A neutral v_Ga center (next to 1 In and 3 S) in Ga3InS2Se2 in P-3m1, trigonal (48-atom supercell, referenced to the pure elements) was studied in rVV10, where its formation energy equals 2.3 eV.
A neutral C_i center in C2SiZr4 in P21/m, monoclinic (28-atom supercell, referenced to the pure elements) was studied in PET-OMat-S (machine-learned potential), where its formation energy equals 0.2 eV.